| Compound | Space group | Theory | Remark | E_f [eV per atom] |
|---|---|---|---|---|
| trigonal ScGe2InTe5 | P3m1, no. 156 | LDA | doubtful: it includes the strain energy of another functional's geometry | -0.4 |